Calculated properties

According to HSE06 on r2SCAN geometries, an O atom (bonded to 3 In and 1 Ga; 2.74 Å from the defect) at an O vacancy holding one H (charge -1; as H on metal; the missing O was bonded to 2 In and 2 Zn; nearest metals Zn at 1.9 Å, In at 2.0 Å, In at 2.5 Å, Zn at 2.8 Å and In at 3.5 Å) in a-InGaZnO4 model prepared by cooling at 270 K/ps (remark: such values missed their lab check; a learned potential made the glass; metals trap two of the electrons, and in HSE06 such forms are almost never as stable as charge +1; includes a lasting rearrangement of the glass) has a ¹⁷O quadrupolar coupling constant C_Q of -3.46 MHz.